First-principles data

Formula; Space group; Theory; Mixing energy relative to InAl2As3 and InAl2P3 in the P3m1 structure [meV/atom]
trigonal Al2InAs2P; P3m1, no. 156; PBEsol; 9.566